DFT results

Q: What does r2SCAN+rVV10 give for the removal of one surface atom as TiF4(g) on formerly bare TiN(100) after exchanging 2.8 N per nm² for F at 3 F per N (surface area of 0.71 nm² per cell) (remark: not checked against measurements; a rebuilt layer, which a real surface needn't reach; an upper bound)?
A: The removal energy at the easiest site found, with any ligands taken from the surface is 3.75 eV.

Task: estimate the HSE06//r2SCAN+rVV10 result for the removal of one surface atom as AlF3(g) on AlN(10$\bar{1}$0) (initially clean) + 6.5 HF(ads) per nm² (surface area of 0.93 nm² per cell) (remark: not checked against measurements; an upper bound).
Answer: removal energy at the easiest site found, with any ligands taken from the surface 7.20 eV

Task: estimate the RPBE//r2SCAN+rVV10 result for the removal of one surface atom as GeI(g) on Si$_{0.5}$Ge$_{0.5}$(100)-2×1 with one H per dimer atom, post-replacement of 6.5 H/nm² with I (surface area of 1.23 nm² per cell) (remark: not checked against measurements; an upper bound; one random arrangement of the alloy).
Answer: removal energy at the easiest site found, with any ligands taken from the surface 3.21 eV

Task: estimate the rev-vdW-DF2//r2SCAN+rVV10 result for the removal of one surface atom as SiH2(g) on Si(111) terminated with 1 ML H (one per top Si atom) and carrying an extra 6.9 H/nm² (surface area of 1.15 nm² per cell) (remark: not checked against measurements; a rebuilt layer, which a real surface needn't reach; an upper bound).
Answer: removal energy at the easiest site found, with any ligands taken from the surface 2.36 eV

Q: What does r2SCAN+rVV10 give for the removal of one surface atom as CuBr(g) on initially clean Cu(111) after adsorption of 6.1 Br atoms per nm² (surface area of 0.66 nm² per cell) (remark: not checked against measurements; an upper bound)?
A: The removal energy at the easiest site found, with any ligands taken from the surface is 4.71 eV.

Q: What does HSE06//r2SCAN+rVV10 give for the removal of one surface atom as AlF3(g) on rearranged OH-terminated amorphous Al$_{2}$O$_{3}$ after adsorption of 3.6 HF/nm² (surface area of 1.11 nm² per cell) (remark: not checked against measurements; a rebuilt layer, which a real surface needn't reach; an upper bound; one patch of a glass that a learned potential made)?
A: The removal energy at the easiest site found, with any ligands taken from the surface is 5.17 eV.

Task: estimate the r2SCAN+rVV10 result for the removal of one surface atom as NH3(g) on GaN(10$\bar{1}$0) (initially clean) + 9.1 HCl(ads) per nm² (surface area of 0.99 nm² per cell) (remark: not checked against measurements; a rebuilt layer, which a real surface needn't reach; an upper bound).
Answer: removal energy at the easiest site found, with any ligands taken from the surface 0.89 eV

Task: estimate the r2SCAN+rVV10 result for the removal of one surface atom as AlCl3(g) on initially clean Al(110) after adsorption of 17.8 Cl atoms per nm² (surface area of 0.90 nm² per cell) (remark: not checked against measurements; a rebuilt layer, which a real surface needn't reach; an upper bound).
Answer: removal energy at the easiest site found, with any ligands taken from the surface 0.82 eV

Task: estimate the HSE06//r2SCAN+rVV10 result for the removal of one surface atom as PCl3(g) on InP(110) + 16.3 Cl/nm² (adsorbed on the bare surface) (surface area of 1.47 nm² per cell) (remark: not checked against measurements; a rebuilt layer, which a real surface needn't reach; an upper bound).
Answer: removal energy at the easiest site found, with any ligands taken from the surface 0.24 eV

Q: What does r2SCAN+rVV10 give for the removal of one surface atom as SiF4(g) on rearranged OH-bearing amorphous SiO$_{2}$ slab with 4.1 F atoms per nm² in place of OH (surface area of 1.45 nm² per cell) (remark: not checked against measurements; a rebuilt layer, which a real surface needn't reach; an upper bound; one patch of a glass that a learned potential made)?
A: The removal energy at the easiest site found, with any ligands taken from the surface is 8.70 eV.

Q: What does RPBE//r2SCAN+rVV10 give for the removal of one surface atom as NiBr2(g) on surface formed by adsorbing 14.2 Br per nm² on clean NiSi(010) (Miller indices in the Pnma cell whose shortest axis is b) (surface area of 1.13 nm² per cell) (remark: not checked against measurements; a rebuilt layer, which a real surface needn't reach; an upper bound; the starting surface has a lower form)?
A: The removal energy at the easiest site found, with any ligands taken from the surface is 1.23 eV.

Q: What does rev-vdW-DF2//r2SCAN+rVV10 give for the removal of one surface atom as H2O(g) on hydroxylated rutile SnO2(110), with 4.7 terminal OH and 4.7 bridging OH per nm², after adsorbing 1.6 HF per nm² (surface area of 1.29 nm² per cell) (remark: not checked against measurements; an upper bound; sensitive to the slab's thickness)?
A: The removal energy at the easiest site found, with any ligands taken from the surface is 0.73 eV.

Task: estimate the r2SCAN+rVV10 result for the removal of one surface atom as H2O(g) on rearranged bare β-Ga$_{2}$O$_{3}$(010) after HF adsorption to a coverage of 7.3 nm⁻² (surface area of 1.37 nm² per cell) (remark: not checked against measurements; a rebuilt layer, which a real surface needn't reach; an upper bound).
Answer: removal energy at the easiest site found, with any ligands taken from the surface 1.79 eV

Q: What does r2SCAN+rVV10 give for the removal of one surface atom as TiCl4(g) on TiO$_{2}$(110) (rutile, initially clean) following 1:2 O-to-Cl exchange of 3.5 O/nm² (surface area of 1.15 nm² per cell) (remark: not checked against measurements; an upper bound; sensitive to the slab's thickness)?
A: The removal energy at the easiest site found, with any ligands taken from the surface is 3.35 eV.

Q: What does rev-vdW-DF2//r2SCAN+rVV10 give for the removal of one surface atom as MoBr4(g) on initially clean Mo(110) after adsorption of 4.8 Br atoms per nm² (surface area of 0.84 nm² per cell) (remark: not checked against measurements; an upper bound)?
A: The removal energy at the easiest site found, with any ligands taken from the surface is 10.18 eV.

Q: What does HSE06//r2SCAN+rVV10 give for the removal of one surface atom as GaBr3(g) on initially bare amorphous InGaZnO4, after adsorbing 12.0 HBr per nm² (1.16 nm² cell) (remark: not checked against measurements; a rebuilt layer, which a real surface needn't reach; an upper bound; one patch of a glass that a learned potential made)?
A: The removal energy at the easiest site found, with any ligands taken from the surface is 1.26 eV.

Task: estimate the r2SCAN+rVV10 result for the removal of one surface atom as RuO3(g) on initially bare Ru(10-10), after adsorbing 17.4 O per nm² (0.92 nm² cell) (remark: not checked against measurements; a rebuilt layer, which a real surface needn't reach; an upper bound; r2SCAN+rVV10's magnetism here may be an artefact).
Answer: removal energy at the easiest site found, with any ligands taken from the surface 5.81 eV

Q: What does HSE06//r2SCAN+rVV10 give for the removal of one surface atom as HfCl4(g) on amorphous HfO$_{2}$ with an initial OH coverage of 6.7 nm⁻², after substitution of 3.3 OH/nm² by Cl (surface area of 1.20 nm² per cell) (remark: not checked against measurements; a rebuilt layer, which a real surface needn't reach; an upper bound; one patch of a glass that a learned potential made)?
A: The removal energy at the easiest site found, with any ligands taken from the surface is 6.39 eV.

Q: What does r2SCAN+rVV10 give for the removal of one surface atom as GeH(g) on Ge(111) with a full layer of H, one on each top Ge atom (surface area of 1.25 nm² per cell) (remark: not checked against measurements; an upper bound)?
A: The removal energy at the easiest site found, with any ligands taken from the surface is 5.63 eV.

Task: estimate the r2SCAN+rVV10 result for the removal of one surface atom as AsF3(g) on GaAs(110) (initially clean) + 2.2 HF(ads) per nm² (surface area of 1.35 nm² per cell) (remark: not checked against measurements; an upper bound).
Answer: removal energy at the easiest site found, with any ligands taken from the surface 5.04 eV

Q: What does rev-vdW-DF2//r2SCAN+rVV10 give for the removal of one surface atom as NiCl2(g) on NiAl(110) + 13.0 Cl/nm² (adsorbed on the bare surface) (surface area of 0.92 nm² per cell) (remark: not checked against measurements; a rebuilt layer, which a real surface needn't reach; an upper bound; r2SCAN+rVV10's magnetism here may be an artefact)?
A: The removal energy at the easiest site found, with any ligands taken from the surface is 3.59 eV.

Q: What does RPBE//r2SCAN+rVV10 give for the removal of one surface atom as Pd(g) on bare Pd(110) (0.86 nm² cell) (remark: not checked against measurements; an upper bound; its electronic state is in doubt; r2SCAN+rVV10's magnetism here may be an artefact)?
A: The removal energy at the easiest site found, with any ligands taken from the surface is 3.22 eV.

Q: What does HSE06//r2SCAN+rVV10 give for the removal of one surface atom as H2S(g) on H-decorated MoS$_{2}$ single layer, 1.4 H adatoms per nm² (surface area of 1.40 nm² per cell) (remark: not checked against measurements; an upper bound)?
A: The removal energy at the easiest site found, with any ligands taken from the surface is -0.40 eV.

Q: What does r2SCAN+rVV10 give for the removal of one surface atom as PtCl4(g) on initially bare Pt(110), after adsorbing 9.2 Cl per nm² (0.87 nm² cell) (remark: not checked against measurements; an upper bound; its electronic state is in doubt)?
A: The removal energy at the easiest site found, with any ligands taken from the surface is 4.70 eV.